DFT results

- tetragonal TaAl (P4/mmm), (110) face, 6.0 Å film: PBE (remark: doubtful: it includes the strain energy of another functional's geometry) surface energy γ 2.06 J m-2
- 4H-SiC (P63mc), Ga substituting for Si (site 2 of 2), 1 in 16: PET-MAD-S 1.6 (machine-learned potential) substitution energy 1.96 eV